Calculated properties

## Ca3Mg3In2Ga, (10-10) film, about 14 Å thick (on the ordered crystal's own axes), with Ba for the outermost Ca
HISS results
remark: doubtful
average DOS within approximately ±0.2 eV of the Fermi level: 0.487 states/eV per atom

## orthorhombic W3Mo2Ni in Amm2
HISS results
average DOS within approximately ±0.2 eV of the Fermi level: 0.390 states/eV per atom

## cubic RuCoGaGe in F-43m, (110) surface, film thickness 10.4 Å
HSEsol results
average DOS within approximately ±0.2 eV of the Fermi level: 0.327 states/eV per atom

## orthorhombic Zr5CN4 in Immm
GAM results
average DOS within approximately ±0.2 eV of the Fermi level: 0.330 states/eV per atom

## rhombohedral RuIr3 in R-3m
DFT (PBEsol) results
average DOS within approximately ±0.2 eV of the Fermi level: 0.899 states/eV per atom
average Fermi velocity: 6.602 10⁵ m/s

## tetragonal ScTiAg4 in P4/mmm, (110) surface, film thickness 9.7 Å
HSE12 results
average DOS within approximately ±0.2 eV of the Fermi level: 0.312 states/eV per atom
near-EF spin polarization: -32.76 %
largest local spin magnetic moment μ_spin: 1.628 Bohr magnetons

## tetragonal ScAlGe in P4/nmm, (100) surface, film thickness 7.7 Å
DFT (PBEsol) results
average DOS within approximately ±0.2 eV of the Fermi level: 0.668 states/eV per atom

## tetragonal Mn2Hg5 in P4/mbm, (100) surface, film thickness 9.7 Å
DFT (r2SCAN) results
average DOS within approximately ±0.2 eV of the Fermi level: 0.412 states/eV per atom
near-EF spin polarization: -18.65 %
largest local spin magnetic moment μ_spin: 4.294 Bohr magnetons